DFT results

Q: What does HSE06 give for a neutral cobalt self-interstitial in NbCo2Te3 in P21/m (24-atom cell, chemical potentials of the pure elements) (remark: doubtful: it includes the strain energy of another functional's geometry)?
A: The formation energy E_f is 0.1 eV.

Q: What does HSE06 give for a neutral nitrogen monovacancy in Zr4InN2 in Cmcm (28-atom cell, chemical potentials of the pure elements) (remark: doubtful: it includes the strain energy of another functional's geometry)?
A: The formation energy E_f is 4.1 eV.

Q: What does PET-OMat-S (machine-learned potential) give for a neutral ruthenium monovacancy in SrLaRu2Ge2 in P4mm (24-atom cell, chemical potentials of the pure elements)?
A: The formation energy E_f is 1.3 eV.

Q: What does MACE-MPA-0 (machine-learned potential) give for a neutral selenium-on-tellurium antisite (site 1 of 3) in Cd8SSe2Te5 in Pmm2 (32-atom cell, chemical potentials of the pure elements)?
A: The formation energy E_f is -0.3 eV.

Q: What does HSE06 give for a neutral zirconium-on-tin antisite (site 1 of 2) in Au4Hf2ZrSn4 in I-42m (33-atom cell, chemical potentials of the pure elements) (remark: doubtful: it includes the strain energy of another functional's geometry)?
A: The formation energy E_f is 2.2 eV.

Q: What does r2SCAN give for a neutral lead monovacancy (site 4 of 4) in Pb7HgTe8 in Pmmm (32-atom cell, chemical potentials of the pure elements)?
A: The formation energy E_f is 2.2 eV.

Task: estimate the r2SCAN+SOC result for a neutral Ir vacancy in Sr2IrN2 in I4/mmm (25-atom cell, from the pure elements).
Answer: formation energy E_f 1.9 eV

Q: What does r2SCAN give for a neutral O vacancy (next to 2 Mg and 2 Zn) in MgZn2O3 in I-4m2 (30-atom cell, from the pure elements)?
A: The formation energy E_f is 5.2 eV.

Task: estimate the r2SCAN+rVV10 result for a neutral zirconium monovacancy (12-fold site) in Zr6FeZn in C2/m (32-atom cell, chemical potentials of the pure elements) (remark: doubtful: it includes the strain energy of another functional's geometry).
Answer: formation energy E_f 2.9 eV

Task: estimate the r2SCAN result for a neutral Co-on-Mn antisite in Ca3CoMnO6 in R-3c (44-atom cell, from the pure elements) (remark: doubtful: the run may have ended in a false, metastable or unconverged electronic or spin state).
Answer: formation energy E_f 2.2 eV

Q: What does HSE06 give for a neutral germanium-on-iridium antisite (site 2 of 3) in Y2Ir4GeSi3 in P-4m2 (30-atom cell, chemical potentials of the pure elements) (remark: doubtful: it includes the strain energy of another functional's geometry)?
A: The formation energy E_f is 2.7 eV.

Q: What does r2SCAN give for a neutral O vacancy (next to 3 Ga and 2 Mg) in MgGaAlO4 in C2/m (42-atom cell, from the pure elements)?
A: The formation energy E_f is 5.4 eV.

Q: What does vdW-DF2 give for a neutral Ar interstitial in Cr2GaSe4 in Fd-3m (28-atom cell, from the pure elements) (remark: doubtful: it includes the strain energy of another functional's geometry)?
A: The formation energy E_f is 3.8 eV.

Q: What does MS1 give for a neutral zinc monovacancy in Pt2NiZn in P4/mmm (32-atom cell, chemical potentials of the pure elements) (remark: doubtful: it includes the strain energy of another functional's geometry)?
A: The formation energy E_f is 1.3 eV.

Task: estimate the SevenNet-l3i5 (machine-learned potential) result for a neutral sulfur monovacancy (site 3 of 4) in MgCd5S6 in R3 (24-atom cell, chemical potentials of the pure elements).
Answer: formation energy E_f 2.8 eV

Q: What does PBEsol give for a neutral C vacancy (next to 6 V) in Zr3V2C5 in R-3m (40-atom cell, from the pure elements)?
A: The formation energy E_f is -0.4 eV.